{"formula": "Cu", "sg": "No. 225", "case": "random substitution of copper by nickel, N_defects/N_sites = 25.0/100", "xc": "DFT (PBEsol)", "typical nearest-neighbour Ni–Ni separation [Å]": 2.46, "typical interatomic distance from nickel to the closest copper atom [Å]": 2.47, "typical nearest-neighbour Cu–Cu separation [Å]": 2.48}